First-principles data

LDA on r²SCAN+rVV10 geometries predicts that a free-standing (110) film of 16 cation layers cut from zinc blende (F-43m) GaN (indexed on a 4.5 × 4.5 × 4.5 Å cell, bare) (remark: not checked against measurements) has a surface energy (mean of both faces) of 2.12 J/m2, a formation energy E_f with respect to bulk wurtzite (P63mc) of 248.2 meV per cation, an energy of the crystal that it was cut from relative to the bulk wurtzite (P63mc) phase of 11.4 meV per cation and an absolute difference in E_vac between the top and bottom surfaces of 0.00 eV.

LDA on r²SCAN+rVV10 geometries gives a slab model of the tetragonal Hf₀.₅Zr₀.₅O₂ (112) surface (P42/nmc, free-standing, 8 cation layers) (Miller indices referred to a 3.6 × 3.6 × 5.2 Å cell, alternating Hf and Zr planes, 3 NH₃ adsorbed per 37 Å² cell on each surface) (remark: not checked against measurements; it may have no barrier to the lower form; some molecules are loosely bound and turn easily; sensitive to the arrangement of H; only metastable) an absolute difference in E_vac between the top and bottom surfaces of 0.02 eV.

transition-state theory on ωB97M-V//PBE0-D3(BJ) predicts that the gas-phase reaction InMe2(NHEt) → InHMe2 + HN=CHMe (remark: not checked against measurements) has a log10 of the high-pressure-limit unimolecular rate constant k∞ in s⁻¹ at 200 °C of -1.9, a log10 of the high-pressure-limit unimolecular rate constant k∞ in s⁻¹ at 300 °C of 0.7 and a log10 of the high-pressure-limit unimolecular rate constant k∞ in s⁻¹ at 400 °C of 2.5.

DFT (r2SCAN) gives a defect pair of a substitutional vanadium impurity at the Si site and antisite Si on the C sublattice in 4H-SiC (No. 186) (4H polytype, charge +1, C3v symmetry, atom: the defect's Si, with 3 Si and 1 V as neighbours) an on-site force constant along the stiffest axis (all other atoms fixed) of 22.3 eV/Å², an on-site force constant along the intermediate principal axis (all other atoms fixed) of 21.7 eV/Å² and an on-site force constant along the softest direction (all other atoms fixed) of 21.5 eV/Å².

DFT (PBEsol) gives antipolar orthorhombic (Pbca) ZrO2 with Ga on 12.5% of the cation sites and compensating vacancies on 3.12% of the O sites (stress-free, one quasi-random Zr28Ga4O62 cell) (remark: not checked against measurements; the polar phase is strongly distorted) an E − E_Pca2_1 of 26.0 meV per formula unit.

DFT (r2SCAN) gives the asymmetric 21.8° tilt grain boundary about [0001], (5 -8 3 0)/(1 -1 0 0) in hcp Ru a radius of the largest sphere containing no nuclei of 2.08 Å.

HSE06 on r²SCAN+rVV10 geometries predicts that a slab model of the tetragonal ZrO₂ (110) surface (P42/nmc, free-standing, 8 cation layers) (hkl for a 3.6 × 3.6 × 5.2 Å cell, adsorbate-free, in-plane cell optimized, areas quoted as cleaved) (remark: not checked against measurements; the k-mesh can miss a band edge) has an ionisation energy I (mean of top and bottom faces) of 8.36 eV, an E_vac − E_CBM averaged over both faces of 3.42 eV and a calculated band gap (counting any surface states) of 4.94 eV.

r²SCAN on r²SCAN+rVV10 geometries gives reacted ZrCl4 (split into Cl2Zr (on Si) and 2 × Cl (on Si)) on bare (100)-oriented silicon surface with asymmetric dimers in a primitive (2×2) pattern (adsorbate coverage of 0.85 per nm²) (remark: other products may be lower) an adsorption-induced vacuum level shift ΔE_vac (relative to the surface without adsorbate) of 0.29 eV.